DFT results

[RPBE//r2SCAN+rVV10] F-adsorbed Cu(110) (θ = 5.6 F/nm², initially adsorbate-free surface), reaction HF(g) → F(surface) + 1/2 H2(g), cell area 0.72 nm² (remark: r2SCAN+rVV10 missed its lab check): mean differential reaction energy over the range from zero to this coverage = -0.13 eV
[HSE06//r2SCAN+rVV10] initially bare m-HfO2(-111) at an oxygen replacement density of 3.1 nm⁻², with 2 F taking the place of each O, reaction O(surface) + F2(g) → 2 F(surface) + 1/2 O2(g), cell area 1.31 nm² (remark: not checked against measurements): mean differential reaction energy over the range from zero to this coverage = -5.28 eV
[RPBE//r2SCAN+rVV10] fluorinated α-Al2O3(0001), with 15.3 bridging F per nm², after replacing 2.9 O per nm² by 2 F each, reaction O(surface) + 2 HF(g) → 2 F(surface) + H2O(g), 1.37 nm² cell (remark: not checked against measurements; a rebuilt layer, which a real surface needn't reach): mean differential reaction energy over the range from zero to this coverage = -0.47 eV, avg. reaction energy, initial coverage 2.2 nm⁻², final coverage as stated = 0.02 eV
[r2SCAN+rVV10] O-adsorbed Ru(0001) (θ = 23.8 O/nm², initially adsorbate-free surface), reaction O(g) → O(surface), cell area 0.76 nm² (remark: this method missed its lab check; a rebuilt layer, which a real surface needn't reach; r2SCAN+rVV10's magnetism here may be an artefact): mean differential reaction energy over the range from zero to this coverage = -4.66 eV
[RPBE//r2SCAN+rVV10] initially clean monoclinic ZrO2(-111) with 0.8 O atoms per nm² replaced by S, reaction O(surface) + 1/2 S2(g) → S(surface) + 1/2 O2(g), cell area 1.33 nm² (remark: not checked against measurements): mean differential reaction energy over the range from zero to this coverage = 1.32 eV
[rev-vdW-DF2//r2SCAN+rVV10] Si(110) with a full top-site H termination (one H per top Si atom) after adsorbing 3.2 HCl per nm², reaction HCl(g) → HCl(surface, split or whole), cell area 1.25 nm² (remark: r2SCAN+rVV10 missed its lab check on metals; a rebuilt layer, which a real surface needn't reach): mean differential reaction energy over the range from zero to this coverage = -0.59 eV, avg. reaction energy, initial coverage 2.4 nm⁻², final coverage as stated = -0.40 eV
[RPBE//r2SCAN+rVV10] F-adsorbed Mo(110) (θ = 10.7 F/nm², initially adsorbate-free surface), reaction 1/2 F2(g) → F(surface), cell area 0.84 nm² (remark: r2SCAN+rVV10 missed its lab check): mean differential reaction energy over the range from zero to this coverage = -3.64 eV, avg. reaction energy, initial coverage 7.2 nm⁻², final coverage as stated = -3.53 eV
[rev-vdW-DF2//r2SCAN+rVV10] 4H-SiC(0001), with one H on each top Si atom, after replacing 3.1 H per nm² by F, reaction H(surface) + HF(g) → F(surface) + H2(g), 0.98 nm² cell (remark: r2SCAN+rVV10 missed its lab check on metals; on the hexagonally stacked one of this polytype's two terraces): mean differential reaction energy over the range from zero to this coverage = -1.28 eV, avg. reaction energy, initial coverage 1.0 nm⁻², final coverage as stated = -1.27 eV